Calculations on the gas-phase reaction HfI(OMe)3 → HfI(OMe)2 + OMe with PBE0-D3(BJ) (remark: not checked against measurements) yield a bond dissociation enthalpy at 298 K of 474.9 kJ/mol and a reaction entropy at 298 K and 1 bar of 177 J/(mol K). Calculations on adsorbed HCOOH on an isolated S-deficient MoS2 monolayer, one out of every 16 upper-face S atoms being absent (coverage 0.72 per nm², intact) with rev-vdW-DF2//r2SCAN+rVV10 (remark: not checked against measurements) yield an adsorption energy (negative if bound) of -0.29 eV. With a mean-field microkinetic model on rev-vdW-DF2 (worse than guessing on published processes), we obtain for two-step thermal ALD of Ru on Ru(0001), with a RuCl4 dose followed by a 1,3-cyclohexadiene dose (doses: 10 Pa for 2 s then 100 Pa for 10 s, with 5 s purges, chd: 1,3-cyclohexadiene) (remark: this model missed its lab check; by-products leave only because the model's crowding weakens their binding; unlimited, CVD-like growth from an endless supply of gas) a net Ru growth per cycle (300 °C) of 2.1 atoms/nm². With DFT-PBEsol, we obtain for In impurity at the Σ5 (310)[001] symmetric tilt grain boundary in face-centered cubic Cu (one solute atom per 0.81 nm²) (remark: only its sign in r2SCAN was checked against measurements) a Rice-Wang change in the work of separation per solute atom (negative if embrittling) (solute at its most stable site on either fracture surface) of -0.25 eV. Calculations on the reaction [C6H5N]H* + Hf(NEtMe)4 → [C6H5N]Hf(NEtMe)3* + HNEtMe (Hf(NEtMe)4 = tetrakis(ethylmethylamido)hafnium) at a full inhibitor layer of aniline (bound by aniline + OH* → C6H6N* + H2O; 4.2 per nm²), less one molecule per cell, on amorphous HfO2 with 6.7 OH per nm² (1.19 nm² cell) with ωB97M-V//r2SCAN+rVV10 (remark: not checked against measurements; crowded by its periodic images; one patch of a glass that a learned potential made) yield an activation barrier (from the adsorbed state) of 1.22 eV. Calculations on the reaction Mo(EtCp)2* + O* → Mo(EtCp)* + cyclo[C(CH2CH3)(O)CHCHCHCH]* on Mo(110) with rev-vdW-DF2 (remark: this method puts whole depositions too far uphill) yield a reaction energy (each species adsorbed separately) of 1.57 eV. Calculations on the Be + Cr system (two neutral atoms in free space) (lowest electronic state found) with scalar-relativistic r2SCAN yield a highest occupied orbital energy (1.3 Å apart) of -4.63 eV, a highest occupied orbital energy (1.4 Å apart) of -4.17 eV, a highest occupied orbital energy (1.5 Å apart) of -3.78 eV, a highest occupied orbital energy (1.6 Å apart) of -3.49 eV, a highest occupied orbital energy (1.8 Å apart) of -4.05 eV and a highest occupied orbital energy (2 Å apart) of -4.15 eV. With DFT-PBEsol, we obtain for a SrTiO3/LaAlO3 superlattice (perovskite structure, (110) orientation) (2 and 2 cation planes in turn, stress-free, space group P2/m, pseudocubic axes a ≤ b, single domain at 0 K and fixed strain) (remark: the same calculation in r2SCAN+rVV10 missed its lab check; omits the quantum motion that keeps real SrTiO3 non-polar) a permittivity between fields of ±1 MV/cm (normal to the layers) of 51.4, a polarization induced by 1 MV/cm (normal to the layers) of 4.47 μC/cm² and an energy density stored at 1 MV/cm (normal to the layers) of 2.23 J/cm³. Calculations on a Ga atom (bonded to 4 O; 3.41 Å from the defect) at an O vacancy (charge 0; the missing O was bonded to 2 In and 1 Ga; nearest metals Ga at 1.6 Å, In at 1.9 Å, In at 2.4 Å, Ga at 3.0 Å and Ga at 3.4 Å) in In-Ga-O in the amorphous phase (In:Ga at. ratio 1:2) with HSE06 on r2SCAN geometries (remark: such values missed their lab check; a learned potential made the glass) yield a quadrupole coupling C_Q of ⁷¹Ga of 17.2 MHz. Calculations on the aqueous cleavage of the Si-O bond of Si(OSiH3)F2-OSiH3 (a cluster model of SiO2) by water (helped by NH3) (3 further explicit waters, etchant at 1 mol/L, associative path) with r2SCAN-D4/SMD//B3LYP-D4 (remark: this method missed its lab check) yield a Gibbs energy of the reactant complex relative to the separated reactants (25 °C) of 26.8 kJ/mol, a Gibbs energy of the first transition state relative to the separated reactants (Si-O forms and H transfer, 25 °C) of 35.9 kJ/mol, a Gibbs energy of the intermediate relative to the separated reactants (adduct, 25 °C) of -19.9 kJ/mol, a Gibbs energy of the second transition state relative to the separated reactants (Si-O breaks, 25 °C) of 32.0 kJ/mol and a Gibbs energy of the product complex relative to the separated reactants (25 °C) of -14.1 kJ/mol. Calculations on a gain peak (mostly the scissor of NH2 bonded to two Si) in the infrared difference spectrum (after less before, reacting groups only, field normal to the surface, 20 cm-1 line width) of the step N-H* + MoF6 → N-MoF5* + HF on β-Si3N4(0001) covered with NH2 (6.0 nm⁻²) and NH (6.0 nm⁻²) (1.5 nm² cell) with r2SCAN+rVV10 (remark: such values missed their lab check in r2SCAN+rVV10; the product may have lower forms) yield a harmonic wavenumber of 1583 cm-1. Calculations on an O atom (bonded to 1 Ga and 3 Zn; 2.84 Å from the defect) at interstitial H (charge -1; as a hydroxyl; nearest metals Zn at 2.2 Å, Zn at 2.7 Å, In at 2.7 Å, Zn at 2.7 Å and Zn at 2.8 Å) in amorphous phase of In-Ga-Zn-O with 1:1:4 cation stoichiometry with DFT (r2SCAN) (remark: not checked against measurements; a learned potential made the glass; it may ionize in a larger cell; metals trap two of the electrons, and in HSE06 such forms are almost never as stable as charge +1; without the cell's charged background, about 0.2 eV higher per unit of positive charge; with the core hole its sign may differ) yield an initial-state O 1s binding-energy shift (relative to its element's mean in the defect-free film) of 0.01 eV and an initial-state O 1s binding-energy shift (relative to the same atom without the defect) of -0.33 eV. With HISS, we obtain for interstitial H in amorphous In-Ga-Zn oxide (In:Ga:Zn = 1:4:1) (mean over sites) (remark: a learned potential made the glass; not checked against measurements; in r2SCAN it would probably ionise first at some sites) a lowest single-hop barrier (charge -1, H moves among the metals) of 0.99 eV. Calculations on Al_2 adsorbed on a 2D h-BN monolayer (unreacted with the surface) with DFT-PBEsol (remark: the same calculation in r2SCAN+rVV10 missed its lab check) yield an energy of the heaped or upright form less the flat-lying form of 0.26 eV. Calculations on the gas-phase dissociation Zn(dmae)2⁺ (rearranged) → Zn(dmae)⁺ + dmae (dmae: 2-dimethylaminoethoxo) with ωB97M-V//ωB97X-D3(BJ) (remark: not checked against measurements) yield a dissociation energy at 0 K of 3.42 eV. With HSE06 on r2SCAN geometries, we obtain for an In atom (bonded to 5 O; to 6 O without the defect; 2.21 Å from the defect) at an O vacancy (charge 0; the missing O was bonded to 3 In and 1 Ga; nearest metals Ga at 1.8 Å, In at 1.8 Å, In at 2.2 Å, In at 2.5 Å and Ga at 3.3 Å) in amorphous In-Ga oxide (In:Ga = 1:1) (remark: such values missed their lab check, which had only other elements; a learned potential made the glass) a quadrupole coupling C_Q of ¹¹⁵In of -232 MHz.